{"formula": "rhombohedral bismuth ferrite", "sg": "R3c", "experiment": "ordered moment 3.75 μB (R3c, for Fe)", "xc": "r²SCAN", "largest on-site spin moment [Bohr magnetons]": 3.943}